Calculated properties

formula  system  method  remark  Si-29 contact hyperfine constant [MHz]  axial spin-dipolar term b of the ²⁹Si A-tensor (A∥ = a_iso + 2b) [MHz]
4H-SiC  complex formed by a Ti-for-Si substitution and a Sc-for-Si substitution, 4H polytype, charge 0, spin 1/2, on the quasi-cubic site of Si and the quasi-cubic site of Si, about C1 symmetry, nucleus: Si with 4 C at 1.86 to 1.88 Å, 1.86 Å from the atom with the most spin, mean of 2 alike  HSE06  the isotropic part lacks core polarization  28.6  0.53
Si  complex formed by a substitutional In dopant and a substitutional Au dopant, charge -1, spin 1/2, about Cs symmetry, nucleus: Si with 4 Si at 2.32 to 2.36 Å, 4.7 Å from the atom with the most spin, mean of 2 alike  DD-PBE0 on HSE06 geometries  the isotropic part lacks core polarization  -12.9  -2.48